monolayer H-terminated Ge(111) (one H per top Ge atom) after uptake of a further 6.4 H atoms per nm², 1.25 nm^2 surface supercell / r²SCAN+rVV10 (remark: a rebuilt layer, which a real surface needn't reach; this method missed its lab check on level shifts) / vacuum level shift relative to the unmodified surface, referenced to the electrostatic potential deep in the slab 0.00 eV
α-Al2O3 (#167), (C_{O} + Mg_{Al}) complex, charge -1, spin 1, about C1 symmetry, nucleus: Mg with 5 O at 1.93 to 2.17 Å and 1 C at 2.20 Å, part of the defect, 2.2 Å from the atom with the most spin / HSE (remark: the isotropic part lacks core polarization) / A_iso(²⁵Mg) -6.46 MHz / ²⁵Mg axial hyperfine parameter b (A∥ = a + 2b) -1.31 MHz
exchange reaction SnH2Cl2(g) + SiH4(g) → SnH3Cl(g) + SiH3Cl(g) / r²SCAN-D4//ωB97X-D3(BJ) (remark: not checked against measurements) / activation enthalpy ΔH‡ at 298 K for the singlet pathway from isolated reactants 122.0 kJ mol⁻¹
bixbyite In2O3, (N_{O} + V_{O}) complex, μ_tot(q = +3) = 0 μB, μ_tot(q = +2) = 1 μB, q = +2 in a metastable atomic configuration / DD-r²SCAN (remark: one charge is never the lowest (negative U); the pair isn't bound at some charges; the host also self-traps holes; such values missed their lab check) / vertical transition energy for radiative hole capture, initial charge state +2 2.23 eV